Simulation summary

MgCaSrP$_{2}$ (Cmc2$_{1}$) | DD-r2SCANH | computed bandgap energy 2.19 eV